First-principles data

1. Ti2HfB4 (space group Immm): DFT (r2SCAN) E_f -0.96 eV per atom
2. GdNdCs2S4 (space group P-3m1): r2SCAN+rVV10 E_f -2.13 eV per atom
3. Co16Ni13 (space group I-43m): DFT (r2SCAN) E_f 0.07 eV per atom
4. CuRaAs (space group P63/mmc): r2SCAN+rVV10 E_f -0.78 eV per atom
5. ZnAu3Ni (space group Cmcm): DFT (r2SCAN) E_f -0.08 eV per atom
6. Zn8Ag3La3 (space group Immm): DFT (r2SCAN) E_f -0.33 eV per atom
7. MoPdRb2S4 (space group Fddd): r2SCAN+rVV10 E_f -1.02 eV per atom
8. NbZr3N4 (space group R-3m): DFT (r2SCAN) E_f -1.73 eV per atom
9. Sn2K3Br7 (space group I4/mmm): r2SCAN+rVV10 E_f -1.33 eV per atom
10. NpNaFr2Cl6 (space group Fm-3m): r2SCAN+U E_f -2.32 eV per atom
11. Al3Cu2NiTiSc2 (space group Amm2): DFT (r2SCAN) E_f -0.50 eV per atom
12. C16H13Br4N (space group P-1): r2SCAN+rVV10 E_f -0.01 eV per atom
13. Sr4PtZn3 (space group Pmm2): DFT (r2SCAN) E_f -0.42 eV per atom
14. CuAgRb2Cl6 (space group I4/mmm): r2SCAN+U+rVV10 E_f -1.33 eV per atom
15. PtRu2Sc8 (space group Imm2): DFT (r2SCAN) E_f -0.54 eV per atom
16. ZnPt4Sr2As3 (space group P-4m2): DFT (r2SCAN) E_f -0.84 eV per atom
17. GaTa5B2 (space group I4/mcm): DFT (r2SCAN) E_f -0.57 eV per atom
18. OsUCsO6 (space group Imma): DFT (r2SCAN) E_f -2.32 eV per atom
19. vacancy-ordered double perovskite PdRb2Br6 (space group Fm-3m): r2SCAN+rVV10 E_f -1.15 eV per atom
20. C13H10NO2P (space group C2): r2SCAN+rVV10 E_f -0.19 eV per atom
21. V2AlBa2F11 (space group P32): r2SCAN+U E_f -3.67 eV per atom
22. YNi2As2 (space group I4/mmm): DFT (r2SCAN) E_f -0.82 eV per atom
23. Bi4PbS7 (space group Cm): r2SCAN+rVV10 E_f -0.48 eV per atom
24. Al3RuSc4 (space group P4/mmm): DFT (r2SCAN) E_f -0.56 eV per atom
25. AlNi4La2Si3 (space group P-4m2): DFT (r2SCAN) E_f -0.74 eV per atom
26. La2Sr3N4 (space group C2/m): DFT (r2SCAN) E_f -1.00 eV per atom
27. Ba7CuFe6F34 (space group C2/m): r2SCAN+U E_f -3.32 eV per atom
28. Dy2O2Te (space group I4/mmm): DFT (r2SCAN) E_f -3.30 eV per atom
29. Ti6ZnIn (space group Pm-3): DFT (r2SCAN) E_f -0.14 eV per atom
30. Ca10V3O24P3F2 (space group P-6): DFT (r2SCAN) E_f -3.23 eV per atom
31. La2Pt4CuAl3 (space group P-4m2): DFT (r2SCAN) E_f -1.06 eV per atom
32. PbLu2S4 (space group Pnma): DFT (r2SCAN) E_f -1.86 eV per atom